MgMnRh4Ga2 in P4/mmm by r²SCAN → number of electrons in occupied 4p states per Ga atom 2.3, centroid of the occupied Ga 4p PDOS (E_F = 0) -3.76 eV
monoclinic CuGa3Yb in C2/m by r²SCAN → number of electrons in occupied 5d states per Yb atom 1.9, centroid of the occupied Yb 5d PDOS (E_F = 0) -3.50 eV, number of electrons in occupied 4f states per Yb atom 13.7, centroid of the occupied Yb 4f PDOS (E_F = 0) -0.34 eV, number of electrons in occupied 3d states per Cu atom 9.7, centroid of the occupied Cu 3d PDOS (E_F = 0) -3.59 eV
tetragonal CoFeHfSi2 in I-4m2 by r²SCAN → number of electrons in occupied 3p states per Si atom 3.0, centroid of the occupied Si 3p PDOS (E_F = 0) -4.19 eV
tetragonal BaFPRh in P4/nmm by r²SCAN → number of electrons in occupied 5p states per Ba atom 5.9, centroid of the occupied Ba 5p PDOS (E_F = 0) -13.85 eV, number of electrons in occupied 4d states per Rh atom 8.3, centroid of the occupied Rh 4d PDOS (E_F = 0) -3.67 eV, number of electrons in occupied 3p states per P atom 3.8, centroid of the occupied P 3p PDOS (E_F = 0) -4.36 eV
triclinic Cu3F12PuRb2 in P-1 by r2SCAN+U → number of electrons in occupied 5f states per Pu atom 4.7, DOS-weighted average of E − E_VBM over occupied Pu 5f states -2.08 eV, number of electrons in occupied 2p states per F atom 5.6, DOS-weighted average of E − E_VBM over occupied F 2p states -4.15 eV
monoclinic CdCl5MnNa in C2/c by r2SCAN+U+rVV10 → number of electrons in occupied 4d states per Cd atom 10, DOS-weighted average of E − E_VBM over occupied Cd 4d states -6.74 eV, number of electrons in occupied 3d states per Mn atom 5.2, DOS-weighted average of E − E_VBM over occupied Mn 3d states -2.29 eV, number of electrons in occupied 3p states per Cl atom 5.7, DOS-weighted average of E − E_VBM over occupied Cl 3p states -1.77 eV
orthorhombic Cl6Cs2InTi in Immm by r2SCAN+U+rVV10 → number of electrons in occupied 5p states per Cs atom 6.0, DOS-weighted average of E − E_VBM over occupied Cs 5p states -7.99 eV, number of electrons in occupied 5s states per In atom 1.9, DOS-weighted average of E − E_VBM over occupied In 5s states -2.11 eV, number of electrons in occupied 5p states per In atom 0.9, number of electrons in occupied 3d states per Ti atom 2.4
tetragonal O8TbV2Y in I-4m2 by r²SCAN → number of electrons in occupied 2p states per O atom 4.8, DOS-weighted average of E − E_VBM over occupied O 2p states -1.92 eV
orthorhombic In4Ni2SrY in Amm2 by r²SCAN → number of electrons in occupied 5p states per In atom 2.4, centroid of the occupied In 5p PDOS (E_F = 0) -2.68 eV
La2MnPt7P3 in I-4m2 by r²SCAN → number of electrons in occupied 5d states per La atom 2.1, centroid of the occupied La 5d PDOS (E_F = 0) -3.67 eV, number of electrons in occupied 4f states per La atom 0.2, centroid of the occupied La 4f PDOS (E_F = 0) -2.55 eV, number of electrons in occupied 3d states per Mn atom 5.4, centroid of the occupied Mn 3d PDOS (E_F = 0) -3.18 eV
monoclinic C4H16CoN11O3 in C2/c by r2SCAN+rVV10 → number of electrons in occupied 3d states per Co atom 7.4, DOS-weighted average of E − E_VBM over occupied Co 3d states -1.39 eV, number of electrons in occupied 2p states per C atom 2.9, DOS-weighted average of E − E_VBM over occupied C 2p states -5.83 eV, number of electrons in occupied 2p states per O atom 4.5, DOS-weighted average of E − E_VBM over occupied O 2p states -3.80 eV
orthorhombic Al3Nb12Sb in Pmmm by r²SCAN → number of electrons in occupied 5p states per Sb atom 3.4, centroid of the occupied Sb 5p PDOS (E_F = 0) -4.18 eV